Crystal	Symmetry	Theory	Average volume per atom [Å³/atom]
Y<sub>6</sub>PSe<sub>3</sub>S<sub>2</sub>	C2/m, no. 12	PET-OMat-S (machine-learned potential)	22.9
Ag<sub>2</sub>HgSnSeSTe<sub>2</sub>	Cm, no. 8	PET-OMAD-S (machine-learned potential)	29.1
Li<sub>2</sub>IrBr<sub>6</sub>	P-31m, no. 162	vdW-DF2	27.0
Sn<sub>2</sub>TiS<sub>4</sub>Te<sub>2</sub>	C2/m, no. 12	rVV10	26.5
Y<sub>2</sub>CuGa	Fm-3m, no. 225	r²SCAN+SOC	22.0
Ba<sub>2</sub>InTe<sub>4</sub>	P2<sub>1</sub>/m, no. 11	r²SCAN	38.8
Mg<sub>3</sub>CdTi<sub>4</sub>N<sub>8</sub>	P1, no. 1	GGA-PBEsol	12.6
half-Heusler ZrRhSb	-	PET-MAD-S 1.6 (machine-learned potential)	20.8
Au<sub>4</sub>In<sub>2</sub>Sb	R-3m, no. 166	PET-MAD-S 1.6 (machine-learned potential)	22.2
Hf<sub>2</sub>ZrTiGe<sub>4</sub>O<sub>16</sub>	Pmm2, no. 25	r²SCAN	10.7
Ba2In2AsP	Pmn21	GGA-PBEsol	30.0
PbClBr	Pnma, no. 62	r²SCAN+rVV10	27.1
Ba5Sb2O2	C2/m	HSE	34.2
ScTiN	Pnma, no. 62	GGA-PBEsol	13.9
Np4AsP3	Im-3m	GGA-PBEsol	18.9
Hf<sub>2</sub>ZrTi<sub>3</sub>In<sub>2</sub>	Fmmm, no. 69	GGA-PBEsol	19.2
Si<sub>8</sub>P<sub>7</sub>N	Cm, no. 8	GGA-PBEsol	18.8
Te<sub>2</sub>O<sub>3</sub>Cl<sub>2</sub>	P-1, no. 2	HSE06+D3	21.3
Ni3Ag6In2	C2/m	GGA-PBEsol	15.5
CoPdNi3	Cm	GGA-PBEsol	11.3
La<sub>2</sub>YIn<sub>3</sub>Te<sub>6</sub>	C2/m, no. 12	HSE	36.3
Hf<sub>6</sub>Nb<sub>6</sub>SnSi<sub>3</sub>	R-3, no. 148	GGA-PBEsol	18.0
LuY<sub>2</sub>Fe<sub>9</sub>	R-3m, no. 166	GGA-PBEsol	14.0
ZnCdGePbAs4	C2	PET-MAD-S 1.6 (machine-learned potential)	25.9